First-principles data

Formula  Method  Remark  log10 of the doping limit per cubic centimeter
Ge, doped with 10^17.3 cm⁻³ Ga, grown at 800 °C  VASP (PBEsol with hybrid band edges)  in holes, at the solubility limit  20.58
SnSe doped to 10^18.9 cm⁻³ with sodium and grown at 400 °C with the anion chemical potential a fraction 1 of the way from the anion-poor to the anion-rich limit  VASP (PBEsol with hybrid band edges)  in holes, at the solubility limit  19.78
crystal of Cu$_{2}$O with magnesium doping of 10^15 per cm³, thermally annealed at 775 °C following 950 °C growth at anion share 1 under hydrogen at 10^−2 bar  VASP (PBEsol)  hydrogen from H2 or its compound with the anion, whichever gives it the lower chemical potential; in holes, at the solubility limit  20.69
Ge with 25% Si, doped with 10^20.37 cm⁻³ In, grown at 425 °C  HSE (25% exact exchange in Si, 33% in Ge) defect energies with mass action  in holes, at the solubility limit  17.36